crystal  theory  W_sep [J/m²]  shortest nearest-neighbour distance across the interface [Å]  interface dipole potential step ΔV [eV]
tetragonal LuVO4(100)/chalcopyrite AgGaTe2(101) interface  r2SCAN+rVV10  0.30  1.97  -0.27
Fm-3m KCl(110) on I-42d CuGaTe2(110)  r2SCAN+rVV10  0.43  2.48  -2.01